{"compound": "reaction Ru(EtCp)(dmpd)* → Ru(CH3C(CH)CHC(CH2)CH3)(EtCp)* + H* on Ru(0001) precovered with 1.3 dmpd per nm²", "system": "1.59 nm² cell, dmpd: 2,4-dimethylpentadienyl", "method": "optB88-vdW//rev-vdW-DF2", "remark": "the same calculation in rev-vdW-DF2 missed its lab check on clean surfaces' barriers; it binds differently on the clean surface", "transition-state energy relative to that on the clean surface, both referenced to the gas phase [eV]": 0.50}
{"compound": "gas-phase dissociative electron attachment e⁻ + InH(OMe)2 → In(OMe)2⁻ + H", "method": "B2GP-PLYP-D3(BJ)//ωB97X-D3(BJ)", "remark": "not checked against measurements", "thermodynamic threshold energy at 0 K [eV]": 0.21}
{"compound": "formation of 2 carbon adatoms from surface-bound C2 on the platinum (111) face", "method": "RPBE//rev-vdW-DF2", "remark": "no saddle, as the path falls straight to the products", "barrier along the proposed path, relative to the adsorbed reactant [eV]": 0.23}
{"compound": "C2H6 on unpassivated RuAl(110)", "system": "coverage 1.00 per nm², intact", "method": "rev-vdW-DF2", "remark": "the same calculation in r2SCAN+rVV10 missed its lab check", "adsorption energy E_ads (negative = exothermic) [eV]": -0.37}
{"compound": "amorphous SiO2 with 4.1 OH per nm²", "system": "etch step (*O)SiF3 + PF3(g) → *OPF2 + SiF4(g) (PF3 breaking the last Si-O back bond; once the site has reacted with 2 HF), at the Si that starts bonded to F at 1.56, F at 1.57, F at 1.57 and O at 1.60 Å, whose 1.60 Å bond breaks, 1.45 nm² cell", "method": "r²SCAN+rVV10", "remark": "one patch of a glass that a learned potential made; one site of one small amorphous model; the surface is metastable, as it has a lower form", "Si-F distance at the transition state (a bond that the reaction forms) [Å]": 1.67, "O-P distance at the transition state (a bond that the reaction forms) [Å]": 2.15, "scissile F–P bond length in the transition structure [Å]": 2.42, "scissile Si–O bond length in the transition structure [Å]": 1.72}
{"compound": "La3Ge3Cl2", "space_group": "C2/m, no. 12", "system": "r2SCAN structure, axes b < c < a", "method": "HSE06 hybrid DFT", "remark": "without dispersion, so weakly bound layers or chains may lie too far apart", "ρ×λ figure of merit (constant mean free path, from the isotropic average of the conductivity tensor) [×10⁻¹⁶ Ω m²]": 52.1}
{"compound": "magnesium-doped Hf0.5Zr0.5O2 in the polar Pca2_1 phase, Mg on 6.25% of cation sites with compensating V_O on 3.12% of O sites", "system": "(111) film at 0% biaxial strain, one quasi-random Hf15Zr15Mg2O62 cell, single domain, axis 1 the long one and 3 along the polarization as counted from fluorite", "method": "DFT (PBEsol)", "remark": "not checked against measurements", "stiffness coefficient C44 [GPa]": 71, "stiffness coefficient C55 [GPa]": 74, "stiffness coefficient C66 [GPa]": 98}
{"compound": "the aqueous cleavage of the Si-Cl bond of SiH2(SiH3)-Cl (a cluster model of silicon after a halogen's etch) by OH⁻", "system": "3 further explicit waters, etchant at 1 mol/L, direct path with no adduct", "method": "r²SCAN-D4/SMD//B3LYP-D4", "remark": "this method missed its lab check", "Gibbs free energy of the reactant complex relative to the separated reactants at 25 °C [kJ mol⁻¹]": 28.3, "G(product complex) − G(separated reactants) at 25 °C [kJ mol⁻¹]": -86.1}
{"compound": "oxygen substituting for nitrogen at the 180-degree domain wall on (21-30) in wurtzite AlN", "system": "an IDB* with a kink every 2½ cells, whose step moves those kinks, at +2% biaxial strain across the polar axis, charge +1, one defect per 82 Å² of wall", "method": "LDA on r²SCAN+rVV10 geometries", "remark": "not checked against measurements; uncorrected for its images' field, which can attract the wall", "Eb to the domain wall (positive if attractive) [eV]": 0.118, "absolute energy difference between the two domains [eV]": 0.000}
{"compound": "(0001)-oriented β-Si3N4 with 6.0 NH2 and 6.0 NH surface species per nm²", "system": "gain peak (mostly the N-H stretch of hydrogen-bonded NH bonded to two Si; the higher in wavenumber of 2 such) in the infrared difference spectrum (after less before, reacting groups only, field normal to the surface, 20 cm-1 line width) of the step N-H* + SiMe3Cl → N-SiMe2Cl* + CH4, 1.5 nm² cell", "method": "r²SCAN+rVV10", "remark": "not checked against measurements; the product may have lower forms", "IR intensity gain per cell, expressed as a single line of equal peak height [km/mol]": 18}
{"compound": "the reaction CH3Cl* → CH3* + Cl* on Ir(111)", "method": "harmonic transition-state theory on rev-vdW-DF2", "remark": "this method missed its lab check on barriers; a stray imaginary mode, so a lower structure may lie near; the program warned about an electronic state", "lg(k_fwd/s⁻¹) at 200 °C": 2.1, "lg(k_fwd/s⁻¹) at 300 °C": 4.1, "lg(k_fwd/s⁻¹) at 400 °C": 5.5, "log10 of the backward rate constant in site⁻¹ s⁻¹ at 300 °C and unit coverages": -4.7, "base-10 logarithm of the reactive sticking coefficient at 300 °C": -6.6}
{"compound": "an O vacancy near the interface of HfO2/SiO2 on Si(110)", "system": "1.2 Å into the amorphous SiO2 from interface 1, the upper (110) face of Si against SiO2, total charge 0, reaction: Si-Si + H2 → Si-H + H-Si", "method": "r2SCAN meta-GGA", "remark": "one path at one site in one model; not checked against measurements", "energy of the reaction-path starting point relative to the neutral site and H2 at infinite separation [eV]": 0.48, "saddle-point energy relative to the neutral site and H2 at infinite separation [eV]": 1.81, "EFS − E(site⁰) − E(H2, gas) [eV]": -0.76}
{"compound": "m-zirconium dioxide", "system": "Mo interstitial, with the pure elements as reservoirs", "method": "HSE06 hybrid DFT", "remark": "a lower state may be missing; an unsure finite-size correction; a hybrid suits this metal reservoir poorly; not checked against measurements", "defect formation energy of the +6 charge state for EF at the valence band edge [eV]": -9.42}
{"compound": "CH3C(CH)N adsorbed on Mo(110)", "method": "optB88-vdW//rev-vdW-DF2", "remark": "the same calculation in rev-vdW-DF2 missed its lab check", "formation energy relative to CH4(g), NH3(g) and H2(g) [eV]": 0.99}
{"compound": "the gas-phase abstraction Ni(tmeda)Cl2 + SiH3 → Ni(tmeda)Cl + SiH3Cl", "system": "tmeda: tetramethylethylenediamine", "method": "PBE0-D3(BJ)//ωB97X-D3(BJ)", "remark": "the same calculation in ωB97M-V missed its lab check on transition metals' reaction enthalpies", "ΔH of reaction at 298 K [kJ mol⁻¹]": -94.3}
{"compound": "titanium mononitride", "space_group": "Fm-3m, no. 225", "system": "H interstitial, most stable site, H taken from H2 gas", "method": "r²SCAN+rVV10 on rescaled r²SCAN geometries", "remark": "not checked against measurements", "heat of solution without zero-point correction [eV]": 2.41, "E_sol incl. r2SCAN ZPE [eV]": 2.52}
{"compound": "substitutional nitrogen impurity (N_O) in amorphous In-Ga-Zn-O of composition In:Ga:Zn = 3:2:1", "system": "at an O site originally bonded to Ga at 1.91 Å, In at 2.17 Å, In at 2.21 Å, Zn at 2.24 Å", "method": "r2SCAN meta-GGA", "remark": "a learned potential made the glass; not checked against measurements, and a related check on crystals missed; a single hole may be bound too weakly; one site in one model", "effective Hubbard correlation energy U of the defect [eV]": 0.43}
{"compound": "clean W(110)", "system": "inhibitor layer of hexanethiol (bound by HexSH → C6H13S* + ½ H2), 1.48 nm² cell, 0.7 molecules per nm²", "method": "r²SCAN+rVV10", "vacuum level relative to the Fermi level, E_vac − EF [eV]": 4.08}
{"compound": "polar orthorhombic (Pca21) HfO2", "system": "(111) film at -1% biaxial strain, uniform polarization reversal through the tetragonal structure", "method": "r²SCAN+rVV10", "remark": "not checked against measurements", "transition-state energy for polarization switching, relative to the initial polar state [meV per formula unit]": 83.7, "½ΔP on switching, c-axis component [μC/cm2]": 56.0, "out-of-plane spontaneous polarization [μC/cm2]": 33.0}
{"compound": "clean Cu(111)", "system": "O atom (in OH; bonded to H, and to 3 Cu of the surface) of reacted HO2 (split into OH (on Cu) and O (on Cu)), coverage 1.14 per nm²", "method": "RPBE ΔSCF on r²SCAN+rVV10 geometries", "remark": "other products may be lower", "binding energy of the O 1s photoemission line (zero at the Fermi level, calibrated using one measured line) [eV]": 531.17}
{"compound": "HCO(a) → CO(a) + H(a) on the (110) face of CsCl-prototype RuSi terminated by both Ru and Si", "method": "rev-vdW-DF2", "remark": "this method missed its lab check; the saddle is mainly another motion than the bond's breaking", "intrinsic activation energy of the surface step, from the adsorbed reactant [eV]": 0.40}
{"compound": "interstitial H near the interface of Si3N4 on the polar faces of GaN", "system": "5.4 Å into the GaN from interface 2, the N face, (000-1), of GaN against Si3N4, bonded to 1 Ga + 1 N at charge +1, bonded to 3 Ga at charge -1, Fermi level at the VBM of GaN, against H2 molecules", "method": "HSE06 hybrid DFT", "remark": "one site in one model; the H stays a proton, with its electrons on the stack's own atoms; not checked against measurements", "defect formation energy in charge state 0 [eV]": 2.91}
{"compound": "amorphous In-Ga-Zn oxide (In:Ga:Zn = 1:2:1)", "system": "O atom (neighbours Ga at 1.83 Å (which has 4 O), Zn at 1.95 Å (4 O), In at 2.21 Å (6 O), Zn at 2.26 Å (4 O); 2.95 Å from the defect) at an O vacancy (charge 0; the missing O was bonded to 1 In, 1 Ga and 1 Zn; nearest metals Ga at 1.6 Å, Zn at 1.8 Å, In at 2.0 Å, Zn at 3.4 Å and Ga at 3.5 Å), 1 eV broadening, energy scale calibrated to ZnO's measured peak", "method": "r²SCAN with half a core hole", "remark": "such values missed their lab check; a learned potential made the glass", "O K-edge absorption threshold (taken at a cross-section of 0.25 Mb) [eV]": 532.02, "center of mass of the O K-edge XAS spectrum between 528 and 548 eV [eV]": 538.97, "1st peak energy in O K-XANES (of 3 peaks) [eV]": 534.9, "O K-edge photoabsorption peak location (no. 2 of 3) [eV]": 539.4, "hν at O K-edge XAS peak 3 of 3 [eV]": 545.2}
{"compound": "cleavage of fluorine from surface-bound CH3F, with CH3 and F both staying adsorbed, on tetragonal WSi2(112) terminated by silicon", "method": "rev-vdW-DF2", "C–F distance in the transition state, breaking bond [Å]": 1.81, "imaginary frequency of the transition state (magnitude, rigid slab) [cm-1]": 418, "total net Bader charge of the adsorbed species in the TS geometry [e]": -0.37, "ZPE correction to the forward barrier [eV]": -0.08}